Crystal & System & Functional & Remark & Result \\
\hline
reaction Ir(acac)(CO)2* → Ir(CH3C(O)CC(CH3)O)(CO)2* + H* on Ir(111) precovered with 5.6 CO per nm² & 1.61 nm² cell, acac: acetylacetonate & harmonic transition-state theory on r²SCAN+rVV10//rev-vdW-DF2 & the same calculation in rev-vdW-DF2 missed its lab check on clean surfaces' barriers & log10 of the forward rate constant in s⁻¹ (200 °C) 3.2; log10 of the forward rate constant in s⁻¹ (300 °C) 4.8; log10 of the forward rate constant in s⁻¹ (400 °C) 5.9; log10 of the backward rate constant in s⁻¹ (300 °C, per site at unit coverages) -1.1; log10 of the reaction probability per collision from the gas (300 °C, if the layer doesn't block it) 0.0 \\
splitting of chemisorbed AlHCl into adsorbed AlCl and a hydrogen adatom on Al-terminated θ-CuAl$_{2}$(001) & - & harmonic transition-state theory on rev-vdW-DF2 & this method missed its lab check on barriers & log10 of the forward rate constant in s⁻¹ (200 °C) 7.0; log10 of the forward rate constant in s⁻¹ (300 °C) 8.0; log10 of the forward rate constant in s⁻¹ (400 °C) 8.7; log10 of the backward rate constant in s⁻¹ (300 °C, per site at unit coverages) 10.3 \\
the reaction TiCl3* → TiCl2* + Cl* on Si-terminated C54-TiSi2(111) precovered with 13.2 Si per nm² & 1.36 nm² cell & harmonic transition-state theory on optB88-vdW//rev-vdW-DF2 & the same calculation in rev-vdW-DF2 missed its lab check on clean surfaces' barriers; the search may have missed a lower arrangement of the layer & log10 of the forward rate constant in s⁻¹ (200 °C) 4.9; log10 of the forward rate constant in s⁻¹ (300 °C) 6.1; log10 of the forward rate constant in s⁻¹ (400 °C) 7.0 \\
the reaction cyclo[CH2CH2CH2CH2CH2CH2CHCH]* → cyclo[CH2CH2CH2CHCH2CH2CHCH]* + H* on Rh(111) & - & harmonic transition-state theory on RPBE//rev-vdW-DF2 & - & log10 of the forward rate constant in s⁻¹ (200 °C) -1.2; log10 of the forward rate constant in s⁻¹ (300 °C) 1.2; log10 of the forward rate constant in s⁻¹ (400 °C) 2.8; log10 of the backward rate constant in s⁻¹ (300 °C, per site at unit coverages) 9.3; log10 of the reaction probability per collision from the gas (300 °C) -14.6 \\
the reaction C2H6* → 2 CH3* on Ni-terminated δ-Ni2Si(100) (axes b < a < c) & - & harmonic transition-state theory on r²SCAN+rVV10//rev-vdW-DF2 & the same calculation in rev-vdW-DF2 missed its lab check on barriers & log10 of the forward rate constant in s⁻¹ (200 °C) -7.3; log10 of the forward rate constant in s⁻¹ (300 °C) -4.0; log10 of the forward rate constant in s⁻¹ (400 °C) -1.6; log10 of the backward rate constant in s⁻¹ (300 °C, per site at unit coverages) -2.7; log10 of the reaction probability per collision from the gas (300 °C) -14.6 \\
fragmentation of surface-bound SiH$_{3}$N(C(CH$_{3}$)(NCH(CH$_{3}$)$_{2}$))(CH(CH$_{3}$)$_{2}$) into the adsorbates N,N'-diisopropylacetamidinate and SiH$_{3}$ on the cobalt/silicon-terminated (100) face of CoSi & iPr-amd: N,N'-diisopropylacetamidinate & harmonic transition-state theory on RPBE//rev-vdW-DF2 & a lower path, on which other bonds change too, may exist; it probably has a faster way to split & log10 of the forward rate constant in s⁻¹ (200 °C) -5.8; log10 of the forward rate constant in s⁻¹ (300 °C) -2.6; log10 of the forward rate constant in s⁻¹ (400 °C) -0.4; log10 of the backward rate constant in s⁻¹ (300 °C, per site at unit coverages) -10.0; log10 of the reaction probability per collision from the gas (300 °C) -21.1 \\
surface reaction AlH(CH3)2* + RuF5* ⟶ AlH(CH3)2F* + RuF4* on the Al-terminated RuAl(100) slab & - & harmonic transition-state theory on r²SCAN+rVV10//rev-vdW-DF2 & the same calculation in rev-vdW-DF2 missed its lab check on barriers & log10 of the forward rate constant in s⁻¹ (200 °C, per site at unit coverages) 7.4; log10 of the forward rate constant in s⁻¹ (300 °C, per site at unit coverages) 8.5; log10 of the forward rate constant in s⁻¹ (400 °C, per site at unit coverages) 9.3; log10 of the backward rate constant in s⁻¹ (300 °C, per site at unit coverages) -10.9 \\
reaction TiCp(NH)Cl2* → TiCpCl2* + NH* on N/Ti-terminated TiN(100) & - & harmonic transition-state theory on RPBE//rev-vdW-DF2 & a lower path, on which other bonds change too, may exist; a much lower path may exist & log10 of the forward rate constant in s⁻¹ (200 °C) -16.8; log10 of the forward rate constant in s⁻¹ (300 °C) -11.8; log10 of the forward rate constant in s⁻¹ (400 °C) -8.4; log10 of the backward rate constant in s⁻¹ (300 °C, per site at unit coverages) -2.9 \\
*CCCHO → *CCCO + *H over Ru(10$\bar{1}$5) & - & harmonic transition-state theory on RPBE//rev-vdW-DF2 & - & log10 of the forward rate constant in s⁻¹ (200 °C) 9.8; log10 of the forward rate constant in s⁻¹ (300 °C) 10.5; log10 of the forward rate constant in s⁻¹ (400 °C) 11.0; log10 of the backward rate constant in s⁻¹ (300 °C, per site at unit coverages) 6.6 \\
SiClF$_{2}$(ads) → SiF$_{2}$(ads) + Cl(ads) on NiSi(010) (Ni/Si termination, b < a < c) & - & harmonic transition-state theory on r²SCAN+rVV10//rev-vdW-DF2 & the same calculation in rev-vdW-DF2 missed its lab check on barriers & log10 of the forward rate constant in s⁻¹ (200 °C) 10.9; log10 of the forward rate constant in s⁻¹ (300 °C) 11.2; log10 of the forward rate constant in s⁻¹ (400 °C) 11.5; log10 of the backward rate constant in s⁻¹ (300 °C, per site at unit coverages) 6.4 \\
CCHCHCC_ads → CHCHCC_ads + C$_{ads}$ on Mo$_{2}$N(001) (β phase, Mo/N surface termination) & - & harmonic transition-state theory on rev-vdW-DF2 & this method missed its lab check on barriers & log10 of the forward rate constant in s⁻¹ (200 °C) 4.2; log10 of the forward rate constant in s⁻¹ (300 °C) 5.6; log10 of the forward rate constant in s⁻¹ (400 °C) 6.6; log10 of the backward rate constant in s⁻¹ (300 °C, per site at unit coverages) 1.3 \\
reaction Mo(acac)* + O* → Mo(CH3C(O)CC(CH3)O)* + OH* on Mo(110) & acac: acetylacetonate & harmonic transition-state theory on rev-vdW-DF2 & this method missed its lab check on barriers; the barrier may be far too high, as the path may not begin at the reactant's lowest pose & log10 of the forward rate constant in s⁻¹ (200 °C, per site at unit coverages) -4.6; log10 of the forward rate constant in s⁻¹ (300 °C, per site at unit coverages) -1.6; log10 of the forward rate constant in s⁻¹ (400 °C, per site at unit coverages) 0.6; log10 of the backward rate constant in s⁻¹ (300 °C, per site at unit coverages) 4.5 \\
acac(ads) + HCOOH(ads) → Hacac(ads) + HCOO(ads) on Cu(111) & Hacac: acetylacetone (enol), acac: acetylacetonate & harmonic transition-state theory on optB88-vdW//rev-vdW-DF2 & the same calculation in rev-vdW-DF2 missed its lab check on barriers; no saddle, as the path falls straight to the products & log10 of the forward rate constant in s⁻¹ (200 °C, per site at unit coverages) 13.0; log10 of the forward rate constant in s⁻¹ (300 °C, per site at unit coverages) 13.1; log10 of the forward rate constant in s⁻¹ (400 °C, per site at unit coverages) 12.8; log10 of the backward rate constant in s⁻¹ (300 °C, per site at unit coverages) 9.0 \\
CH$_{3}$C(CH)NH$_{2}$(ads) → CH$_{3}$C(CH)NH(ads) + H(ads) on NiAl(110) with mixed Al/Ni termination & - & harmonic transition-state theory on RPBE//rev-vdW-DF2 & - & log10 of the forward rate constant in s⁻¹ (200 °C) 10.8; log10 of the forward rate constant in s⁻¹ (300 °C) 11.3; log10 of the forward rate constant in s⁻¹ (400 °C) 11.7; log10 of the backward rate constant in s⁻¹ (300 °C, per site at unit coverages) 5.0 \\
reaction SiH$_{2}$Cl* → SiH$_{2}$* + Cl* on Ru/Si-terminated CsCl-type RuSi(110) & - & harmonic transition-state theory on rev-vdW-DF2 & this method missed its lab check on barriers & log10 of the forward rate constant in s⁻¹ (200 °C) 5.0; log10 of the forward rate constant in s⁻¹ (300 °C) 6.4; log10 of the forward rate constant in s⁻¹ (400 °C) 7.4; log10 of the backward rate constant in s⁻¹ (300 °C, per site at unit coverages) 11.5 \\
formation of AlH$_{3}$* and N(CH$_{3}$)$_{3}$* from AlH$_{3}$(N(CH$_{3}$)$_{3}$)* on the (110)-oriented W surface & - & harmonic transition-state theory on rev-vdW-DF2 & this method missed its lab check on barriers; the barrier may be too low, as DFT didn't follow the whole path; it probably has a faster way to split & log10 of the forward rate constant in s⁻¹ (200 °C) -1.2; log10 of the forward rate constant in s⁻¹ (300 °C) 1.3; log10 of the forward rate constant in s⁻¹ (400 °C) 3.1; log10 of the backward rate constant in s⁻¹ (300 °C, per site at unit coverages) 4.8; log10 of the reaction probability per collision from the gas (300 °C) 0.0 \\
SiCl$_{2}$N(CH$_{3}$)$_{2}$(ads) → N(CH$_{3}$)$_{2}$(ads) + SiCl$_{2}$(ads) on Si-terminated t-MoSi$_{2}$(112) & - & harmonic transition-state theory on RPBE//rev-vdW-DF2 & - & log10 of the forward rate constant in s⁻¹ (200 °C) 10.8; log10 of the forward rate constant in s⁻¹ (300 °C) 11.2; log10 of the forward rate constant in s⁻¹ (400 °C) 11.5; log10 of the backward rate constant in s⁻¹ (300 °C, per site at unit coverages) 7.6 \\
Hf–ligand bond cleavage in Hf(N(CH$_{3}$)$_{2}$)2* yielding Hf(N(CH$_{3}$)$_{2}$)* and N(CH$_{3}$)$_{2}$* on the Hf/N-terminated HfN(100) slab & - & harmonic transition-state theory on RPBE//rev-vdW-DF2 & the program warned about an electronic state & log10 of the forward rate constant in s⁻¹ (200 °C) -2.8; log10 of the forward rate constant in s⁻¹ (300 °C) -0.1; log10 of the forward rate constant in s⁻¹ (400 °C) 1.9; log10 of the backward rate constant in s⁻¹ (300 °C, per site at unit coverages) 6.5 \\
reaction CH3C* → CH3* + C* on Si-terminated HfSi(210) (axes b < c < a) & - & harmonic transition-state theory on r²SCAN+rVV10//rev-vdW-DF2 & the same calculation in rev-vdW-DF2 missed its lab check on barriers & log10 of the forward rate constant in s⁻¹ (200 °C) -8.5; log10 of the forward rate constant in s⁻¹ (300 °C) -4.7; log10 of the forward rate constant in s⁻¹ (400 °C) -1.9 \\
reaction AlCpCl* → Al(Cp)* + Cl* on Al/Sc-terminated Al3Sc(111) & - & harmonic transition-state theory on r²SCAN+rVV10//rev-vdW-DF2 & the same calculation in rev-vdW-DF2 missed its lab check on barriers & log10 of the forward rate constant in s⁻¹ (200 °C) 11.1; log10 of the forward rate constant in s⁻¹ (300 °C) 11.4; log10 of the forward rate constant in s⁻¹ (400 °C) 11.6; log10 of the backward rate constant in s⁻¹ (300 °C, per site at unit coverages) 9.4 \\
Al(C$_{2}$H$_{5}$)F$_{2}$* → AlF$_{2}$* + C$_{2}$H$_{5}$* on Al/Co-terminated CoAl(110) & - & harmonic transition-state theory on r²SCAN+rVV10//rev-vdW-DF2 & the same calculation in rev-vdW-DF2 missed its lab check on barriers; an earlier saddle may be higher; no saddle was found on the path; the slab's lower magnetic state isn't used & log10 of the forward rate constant in s⁻¹ (200 °C) 13.0; log10 of the forward rate constant in s⁻¹ (300 °C) 13.1; log10 of the forward rate constant in s⁻¹ (400 °C) 13.1; log10 of the backward rate constant in s⁻¹ (300 °C, per site at unit coverages) 9.0; log10 of the reaction probability per collision from the gas (300 °C) 0.0 \\
reaction SiICH2CHCH2(a) → SiCH2CHCH2(a) + I(a) on PtSi(011), Si termination, b < a < c axis convention & - & harmonic transition-state theory on optB88-vdW//rev-vdW-DF2 & the same calculation in rev-vdW-DF2 missed its lab check on barriers & log10 of the forward rate constant in s⁻¹ (200 °C) 7.9; log10 of the forward rate constant in s⁻¹ (300 °C) 8.8; log10 of the forward rate constant in s⁻¹ (400 °C) 9.3; log10 of the backward rate constant in s⁻¹ (300 °C, per site at unit coverages) 7.3 \\
the reaction Ta(CO)4* → Ta(CO)3* + CO* on Si-terminated TaSi2(10-12) & - & harmonic transition-state theory on rev-vdW-DF2 & this method missed its lab check on barriers; the surface itself rearranges; the barrier may be too low, as DFT didn't follow the whole path & log10 of the forward rate constant in s⁻¹ (200 °C) 9.1; log10 of the forward rate constant in s⁻¹ (300 °C) 9.9; log10 of the forward rate constant in s⁻¹ (400 °C) 10.4 \\
Al(CH$_{3}$)$_{3}$F* → Al(CH$_{3}$)$_{2}$F* + CH$_{3}$* step on the Al-terminated (110) facet of γ-TiAl & - & harmonic transition-state theory on RPBE//rev-vdW-DF2 & - & log10 of the forward rate constant in s⁻¹ (200 °C) 8.2; log10 of the forward rate constant in s⁻¹ (300 °C) 8.8; log10 of the forward rate constant in s⁻¹ (400 °C) 9.3; log10 of the backward rate constant in s⁻¹ (300 °C, per site at unit coverages) 7.4 \\
CH$_{2}$CCH$_{2}$* → CH$_{2}$C* + CH$_{2}$* reaction on silicon-terminated IrSi(011) (axes b < a < c) & - & harmonic transition-state theory on optB88-vdW//rev-vdW-DF2 & the same calculation in rev-vdW-DF2 missed its lab check on barriers & log10 of the forward rate constant in s⁻¹ (200 °C) 3.4; log10 of the forward rate constant in s⁻¹ (300 °C) 5.1; log10 of the forward rate constant in s⁻¹ (400 °C) 6.3; log10 of the backward rate constant in s⁻¹ (300 °C, per site at unit coverages) 7.7; log10 of the reaction probability per collision from the gas (300 °C) 0.0 \\
surface step CHC* ⟶ CH* + C* on the silicon-terminated (112) facet of tetragonal WSi$_{2}$ & - & harmonic transition-state theory on rev-vdW-DF2 & this method missed its lab check on barriers; a much lower path may exist & log10 of the forward rate constant in s⁻¹ (200 °C) -7.7; log10 of the forward rate constant in s⁻¹ (300 °C) -4.0; log10 of the forward rate constant in s⁻¹ (400 °C) -1.4 \\
reaction Ta((CH3)3CN)(N(CH3)2)2(NH2)* → Ta((CH3)3CN)(HN(CH3)2)(N(CH3)2)(NH)* on N-terminated ε-TaN(10-11) & - & harmonic transition-state theory on rev-vdW-DF2 & this method missed its lab check on barriers & log10 of the forward rate constant in s⁻¹ (200 °C) 6.7; log10 of the forward rate constant in s⁻¹ (300 °C) 8.1; log10 of the forward rate constant in s⁻¹ (400 °C) 9.0; log10 of the backward rate constant in s⁻¹ (300 °C) 3.7 \\